First-principles data

According to TM, AlGaTe2 (space group Cm) has a harmonic average of the effective mass of holes over crystal directions of 0.336 mₑ.